Computed values

clean (0001) facet of Ru, reaction Ru(dmbd)(CO)3 → C9H9O3Ru* + H* (by C-H scission; Ru(dmbd)(CO)3 = tricarbonyl(2,3-dimethylbutadiene)ruthenium) at a full inhibitor layer of acetylacetone (enol) (bound by Hacac → C5H7O2* + ½ H2; 2.5 per nm²), cell footprint 1.57 nm² by r2SCAN+rVV10 (remark: not checked against measurements; a product has no bond to the surface, and might desorb) -> reaction energy from the separated reactants to the adsorbed products 0.42 eV
amorphous Al2O3 with 7.2 OH/nm², reaction O-H* + MoO2Cl2 → O-MoO2Cl* + HCl at a full inhibitor layer of HCOOH (bound by HCOOH + OH* → CHO2* + H2O; 4.5 per nm²), cell footprint 1.11 nm² by rev-vdW-DF2//r2SCAN+rVV10 (remark: not checked against measurements; one patch of a glass that a learned potential made; the slab has a lower form) -> reaction energy from the separated reactants to the adsorbed products 0.75 eV, overall energy change of reaction from isolated reactants to isolated products 0.58 eV
clean TiN(100), reaction [C4H9S]* + W(CO)6 → [C4H9S]W(CO)5* + CO at a full inhibitor layer of butanethiol (bound by BuSH → C4H9S* + ½ H2; 5.6 per nm²), less one molecule per cell,, cell footprint 1.78 nm² by rev-vdW-DF2//r2SCAN+rVV10 (remark: not checked against measurements; other bonds change too; the reference layer relaxed to a lower form) -> reaction energy from the separated reactants to the adsorbed products 2.06 eV
amorphous SiO2 with 4.1 OH/nm², reaction O-H* + O-Hf(MeCp)2(OMe)* → (O)2Hf(MeCp)2* + MeOH (later ligand exchange; following O-H* + Hf(MeCp)2Me(OMe) → O-Hf(MeCp)2(OMe)* + CH4; the grafted Hf is bonded to one O of the surface), cell cross-section 1.45 nm² parallel to the surface by RPBE//r2SCAN+rVV10 (remark: not checked against measurements; one patch of a glass that a learned potential made) -> reaction energy ΔEr to the isolated products 0.69 eV, reaction energy to the separated products at the best site found 0.13 eV, ΔE_rxn (adsorbed products, before desorption) 0.95 eV, desorption energy E_des (gaseous product) -0.26 eV